First-principles data

We ran HSE06 hybrid DFT on near-interfacial O_i defect in an a-Al2O3/a-InGaZn4O7 stack (0.1 Å into the amorphous Al2O3 from interface 1, bonded to 2 O at charge +2, bonded to 2 Al + 3 Zn at charge -2) (remark: one site in one model; not converged with the cell's size; its depth differs with its charge; this method missed its lab check; includes rebonding) and found that its mass-weighted atomic displacement on charge capture or emission, ΔQ (+2/0) is 25.0 amu^½ Å. We ran HSE06 hybrid DFT on a nearest-neighbor Ge_Si–S_Si pair in c-silicon (charge +1, spin 1/2, about C3v symmetry, nucleus: Si with 3 Si at 2.35 Å and 1 Ge at 2.36 Å, 2.36 Å from the atom with the most spin, mean of 3 alike) and found that its atomic spin population (Voronoi partitioning) is 0.021 electrons, its site-projected net spin of s character (PAW sphere) is -0.001 electrons, its PAW-sphere p spin population of the atom is -0.003 electrons and its N_d↑ − N_d↓ in the atom's PAW sphere is 0.004 electrons. We ran r2SCAN-D4//ωB97X-D3(BJ) on the reactant complex of the gas-phase protolysis InF3 + (CH3)3CNH2 → In((CH3)3CNH)F2 + HF (singlet) (remark: not checked against measurements) and found that its enthalpy relative to the separated reactants at 298 K is -166.1 kJ/mol. When single Hf atom on unsupported 1H-phase MoTe2 monolayer with one Mo atom removed is calculated with rev-vdW-DF2 on r2SCAN+rVV10 geometries (remark: the same calculation in r2SCAN+rVV10 missed its lab check), the E_b at the lowest-energy site, relative to the free atom (positive = bound) is 10.81 eV and the most favorable site energy, adatom on the perfect sheet as reference is -8.96 eV.